First-principles data

At the PBEsol on HSE06 geometries level, C on O's site next to N on O's site in monoclinic ZrO2 [P21/c] (charge +2, spin 1/2, on the O site with 3 Zr at a mean 2.09 Å and the O site with 3 Zr at a mean 2.09 Å, about C1 symmetry, nucleus: Zr with 6 O at 2.04 to 2.29 Å and 1 C at 2.41 Å, 2.41 Å from the atom with the most spin) (remark: hardly checked against measurements for such a metal; the orbital term is left out, and may be large; the isotropic part lacks core polarization) shows a ⁹¹Zr anisotropic hyperfine coupling constant b (A∥ = a + 2b) of -5.02 MHz.
According to DD-PBE0 on HSE06 geometries, F on O's site next to Y on Hf's site in HfZrO4 [Pc] (polar orthorhombic phase, Hf and Zr in alternate (001) planes, charge -1, spin 1/2, on the O site with 1 Hf and 2 Zr at a mean 2.11 Å, about C1 symmetry, nucleus: Zr with 7 O at 2.07 to 2.21 Å, 3.31 Å from the atom with the most spin) (remark: hardly checked against measurements for such a metal; this charge is never the stable one; the orbital term is left out, and may be large; the isotropic part lacks core polarization) has a ⁹¹Zr anisotropic hyperfine coupling constant b (A∥ = a + 2b) of -3.58 MHz.